Calculations on a lone Cu adatom on two epitaxial Al monolayers strained to the in-plane lattice of the underlying Ru(0001) with RPBE (remark: not checked against measurements; the adatom is metastable, as it's lower once it enters or rearranges the surface; the added element's arrangement is assumed) yield an adatom migration barrier for hopping in the most favourable direction of 0.022 eV and an exchange-mechanism migration barrier of the adatom at the surface of 0.000 eV. With DFT (LDA), we obtain for anatase-phase TiO2 in which 3 Ga and 3 Ta replace Ti atoms in a cell of 8 formula units (P1, one SQS, σij = 0, ideal anatase frame with a ≤ b) (remark: the same calculation in PBEsol on the r2SCAN+rVV10 structure missed its lab check) an ε∞ along a of 5.00, a high-frequency dielectric constant along b of 5.38 and a high-frequency dielectric constant along c of 4.75. With scalar-relativistic r2SCAN, we obtain for a single gas-phase pair of neutral Ar and Ca atoms (lowest-energy electronic solution found) an E_HOMO at R = 3 Å of -3.50 eV, an E_HOMO at R = 3.25 Å of -3.58 eV, an E_HOMO at R = 3.5 Å of -3.66 eV, an E_HOMO at R = 3.75 Å of -3.71 eV and an E_HOMO at R = 4 Å of -3.76 eV. With r2SCAN+rVV10, we obtain for the etch step *Ag + *Cl → AgCl(g) (the Ag is an adatom, and takes Cl from the terrace) on Cl-covered Ag(111) (0.9 Cl atoms per nm² on the terrace) (1.15 nm^2 surface supercell) (remark: not checked against measurements; the saddle may be that of another motion) an activation energy Ea of 0.08 eV, a transition-state energy relative to the adsorbed products of 0.06 eV and a max_(i<j) (Ej − Ei) along the reaction path, including desorption of 2.46 eV.